Calculated properties

With r2SCAN+rVV10, we obtain for monoclinic Y6Ir5 (space group C2/m, No. 12) a net moment of 0.00 μB per atom.
With DFT (r2SCAN), we obtain for cubic Pa2Co6B (space group Fm-3m, No. 225) (remark: the magnetic order is undecided) a net moment of 0.08 μB per atom.